Formula & Space group & Case & measured & Method & Result \\
\hline
B1 InN & - & - & InN (P63mc): density = 6.81 g/cm³ (298 K) & r²SCAN & cell parameter a 4.662 Å; crystallographic density Dx 8.444 g/cm^3; ⟨dNN⟩ 2.331 Å; average nearest-neighbor distance around In (CN = 6) 2.331 Å \\
SbSeCl & C2/m, No. 12 & +3% (100) biaxial strain & - & rVV10 & wavenumber of the lowest-lying optical phonon at the Brillouin zone centre (negative if imaginary) 16.77 cm^-1 \\
Pb7C3 & Imm2, No. 44 & - & - & r²SCAN & mean density of states in a window of roughly ±0.2 eV centred on EF 0.350 states/eV per atom \\
Co2ZnGe2 & P-3m1, No. 164 & - & - & GGA-PBEsol & elastic modulus C33 350.8 GPa; elastic modulus C44 53.98 GPa; Hill-averaged Poisson ratio 0.316; polycrystalline P-wave velocity 5.430 km/s; S-wave velocity of the polycrystalline material 2.819 km/s; Debye temperature from elastic constants 398.3 K \\
Ta2PtPd & Cmmm, No. 65 & +0.5% (001) biaxial strain & - & BEEF-vdW & mean atomic volume 17 Å^3/atom \\
Cd5HgSe4Te2 & P3m1, No. 156 & +1.5% [11-20] uniaxial strain & - & GGA-PBEsol & computed electronic band gap 0.0 eV \\
Ti3Mo2Ge3C8 & P3m1, No. 156 & - & - & GGA-PBEsol & mean density of states in a window of roughly ±0.4 eV centred on EF 0.333 states/eV per atom; modulus of rigidity (Hill average) 63.28 GPa; polycrystalline Young's modulus (Hill) 170.5 GPa; elastic modulus C11 303.5 GPa; elastic modulus C12 133.6 GPa; elastic modulus C13 112.3 GPa \\
MgZr3N & Pmmm, No. 47 & - & - & GGA-PBEsol & mean density of states in a window of roughly ±0.2 eV centred on EF 0.580 states/eV per atom; modulus of rigidity (Hill average) 38.53 GPa; polycrystalline Young's modulus (Hill) 102.5 GPa; Hill-averaged Poisson ratio 0.330; polycrystalline P-wave velocity 5.223 km/s; S-wave velocity of the polycrystalline material 2.631 km/s \\